low-cristobalite SiO₂(101) carrying 4.9 single (Q³) SiOH groups per 100 Å², reaction O-AlMeCl* + H2O2 → O-AlCl(OMe)* + H2O (oxidant's insertion; following O-H* + AlMe2Cl → O-AlMeCl* + CH4; the grafted Al is bonded to one O and one OH of the surface), 1.63 nm² surface cell by HSE06-D3(BJ)//r2SCAN+rVV10 (remark: not checked against measurements; a higher saddle may lie on the way) → E_act (adsorbed reactants → TS) 1.66 eV, ΔE_TS (vs. separated reactants) 0.81 eV, E(TS) − E(adsorbed products) 5.10 eV
hydrogen-passivated Si(100)-2×1 surface with one H bonded to each dimer Si atom, reaction Si-H* + SiH3(NiPr2) → Si-NiPr2* + SiH4 (ligand's swap with surface hydrogen), 1.18 nm² surface cell by RPBE//r2SCAN+rVV10 (remark: not checked against measurements; a higher saddle may lie on the way) → E_act (adsorbed reactants → TS) 2.65 eV, ΔE_TS (vs. separated reactants) 2.99 eV, E(TS) − E(adsorbed products) 1.36 eV, effective barrier with desorption included (largest climb from any state to a later one along the reaction path) 2.99 eV
Ge(100)-(2×1), with one SH and one H on each dimer, and every SH on the same side of the row, etch step (*Ge)2(*GeH)Ge(SH) + HF(g) → (*Ge)2GeF(SH) + *GeH2 (HF breaking the Ge-Ge dimer bond), at a site where one Ge atom starts bonded to S at 2.26, Ge at 2.45, Ge at 2.46, Ge at 2.50 Å, 1.28 nm² cell by HSE06-D3(BJ)//r2SCAN+rVV10 (remark: r2SCAN+rVV10 missed its lab check on barriers) → E(TS) − E(adsorbed state) 1.67 eV, ΔE_TS (relative to the separated reactants) 1.23 eV, reverse barrier 1.47 eV
β-Si3N4(0001) with 6.0 OH and 6.0 NH per nm², etch step (*N)SiF3 + HF(g) + HF(g) → *NH + HF(g) + SiF4(g) (HF breaking the last Si-N back bond, with a second HF as the proton's relay; once the site has reacted with 2 HF), 1.50 nm² cell by HSE06-D3(BJ)//r2SCAN+rVV10 with a ωB97M-V cluster correction (remark: r2SCAN+rVV10 missed its lab check on barriers; the adsorbed state has already changed a bond; the surface is metastable, as it has a lower form) → E_act (adsorbed reactants → TS) 1.68 eV